First-principles data

Crystal; Space group; Case; Functional; Result
cubic Cs4SiTe4; P-43n; -; r2SCAN+rVV10; formation energy -1.05 eV atom⁻¹
UAl4; Imma; (103) surface; DFT-r2SCAN; E_surf 1.41 J/m^2
Cd2GeSiP4; I-4; -; DFT-r2SCAN; "donor level depth E_C − E_D (hydrogenic model) 25.4 meV; effective donor Bohr radius a_D 22.0 angstrom; effective static dielectric constant seen by a point charge 12.7"
cubic Co12Ni17; I-43m; -; DFT-r2SCAN; net magnetic moment μ 1.18 μB per atom